Crystal; Symmetry; Case; Theory; Hydrogen adatom adsorption energy E_ad predicted by an ML potential on its own relaxed structure [eV]
Ti3SbH3; Pm-3n; (211) surface; PET-MAD, on a structure that it relaxed and DFT didn't; -0.80